First-principles data

[optB88-vdW//rev-vdW-DF2] reaction Ni(CH2CHCH2)(Cp)* → Ni(CH2CHCH2)* + (Cp)* on Al/Ni-terminated NiAl(110) (remark: this method puts whole depositions too far uphill): ΔEr (each adsorbed species calculated separately) = -0.70 eV
[r2SCAN+rVV10] 2×1-reconstructed Si(001), otherwise H-terminated, reaction Ge2H5* → GeH* + GeH4(g) (elimination from an adsorbed fragment; the group's GeH3 leaves with one of its own H atoms) at the two atoms of one dimer (Ge-Ge2H5 and Ge-H), surface cell area 2.36 nm² (remark: not checked against measurements): energy change of reaction, final state = separated products = 1.63 eV, ΔEr to the adsorbed product state, prior to desorption = 1.42 eV, desorption energy of the gas-phase product = 0.22 eV
[HSE06-D3(BJ)//r2SCAN+rVV10 with a CCSD(T) cluster correction] α-cristobalite SiO2(101) slab terminated with F at an areal density of 4.9 nm⁻², etch step (*O)2SiF2 + ClF3(g) → (*O)SiF3 + *OClF2 (ClF3 breaking the Si-O back bond; once the site has reacted with 1 HF), 1.63 nm² supercell (remark: not checked against measurements; other bonds change too): reaction energy from separated reactants to product = -0.22 eV
[r2SCAN+rVV10//rev-vdW-DF2] the reaction CuF* → Cu* + F* on Cu(111) (remark: this method puts whole depositions too far uphill): ΔEr (each adsorbed species calculated separately) = -0.02 eV
[r2SCAN+rVV10//rev-vdW-DF2] reaction Ru(cymene)(chd)* + O* → Ru(cyclo[CH2CHCHCHCHCH])(cymene)* + OH* on Ru(10-15), chd: 1,3-cyclohexadiene, cymene: p-cymene (remark: this method puts whole depositions too far uphill): ΔEr (each adsorbed species calculated separately) = -0.21 eV
[RPBE//rev-vdW-DF2] splitting of chemisorbed SiCl3I into adsorbed SiCl2I and a chlorine adatom on Si-terminated NbSi2(10-12) (remark: not checked against measurements): ΔEr (each adsorbed species calculated separately) = -0.92 eV
[optB88-vdW//r2SCAN+rVV10] Si(100)-(2×1):H with one H per dimer atom, reaction Si-H* + Ru(EtCp)(dmpd) → Si-Ru(dmpd)* + EtCpH (with further changes of bonds; Ru(EtCp)(dmpd) = (2,4-dimethylpentadienyl)(ethylcyclopentadienyl)ruthenium), 1.18 nm² surface unit cell (remark: not checked against measurements): ΔE_rxn (separated reactants → adsorbed products) = 0.03 eV
[optB88-vdW//r2SCAN+rVV10] Mo(110) (clean surface), reaction Ru(EtCp)2 → C14H17Ru* + H* (by C-H scission; Ru(EtCp)2 = bis(ethylcyclopentadienyl)ruthenium) at a full inhibitor layer of acetylacetone (enol) (bound by Hacac → C5H7O2* + ½ H2; 3.3 per nm²), less one molecule per cell,, 1.54 nm² surface unit cell (remark: not checked against measurements): ΔE_rxn (separated reactants → adsorbed products) = -0.44 eV
[RPBE//rev-vdW-DF2] loss of one I atom from adsorbed WI3 to the surface, forming WI2* and I*, on Si-terminated WSi2(112) in the tetragonal phase (remark: this method puts whole depositions too far uphill): ΔEr (each adsorbed species calculated separately) = -0.36 eV
[RPBE//rev-vdW-DF2] dissociation of adsorbed Mo(NH)F into adsorbed MoNF and H on Mo/N-terminated β-Mo2N(001) (remark: this method puts whole depositions too far uphill): ΔEr (each adsorbed species calculated separately) = 0.11 eV
[rev-vdW-DF2] reaction TaH3Cp2* → TaH3(Cp)* + (Cp)* on Si-terminated TaSi2(10-12) (remark: this method puts whole depositions too far uphill; the surface itself rearranges): ΔEr (each adsorbed species calculated separately) = -1.11 eV
[r2SCAN+rVV10] AlN(0001) with 3/4 ML NH2 and 1/4 ML NH3 on the top-layer Al atoms, reaction N-H* + Mo(MeCp)(CO)2(NO) → N-Mo(CO)2(NO)* + MeCpH (Mo(MeCp)(CO)2(NO) = dicarbonyl(methylcyclopentadienyl)(nitrosyl)molybdenum), 1.00 nm² surface unit cell (remark: not checked against measurements; the polar slab has an unscreened field): energy of the separated products relative to the separated reactants = 0.24 eV, ΔE, separated reactants → separated products, annealed surface = -0.04 eV